Computed values

## HfZr5Ru6 [Immm]
r²SCAN results
bare intraband plasma frequency ħω_p: 4.53 eV
minimum unscreened plasma energy over polarizations: 4.43 eV
position of the lowest plasmon resonance: 12.32 eV
solar absorptance αs (opaque): 45 %
T_lum (film thickness 10 nm): 22 %
hyperbolic spectral bandwidth Δ(ħω): 0.00 eV